| Crystal | Space group | Method | Result |
|---|---|---|---|
| Ba2ZnGa3Al4 | P-4m2 | r2SCAN | magnitude of the Zn quadrupole coupling constant 15.6 MHz; highest Zn NQR frequency 4.69 MHz |
| tetragonal CrZrTiO6 | P4_2nm, No. 102 | r²SCAN+U | magnitude of the Zr quadrupole coupling constant 32.7 MHz; highest Zr NQR frequency 9.75 MHz; principal component of the electric field gradient at the titanium site 2.60 ×10²¹ V/m²; ηQ(Ti) 0.16; magnitude of the Ti quadrupole coupling constant 15.5 MHz; highest Ti NQR frequency 3.32 MHz |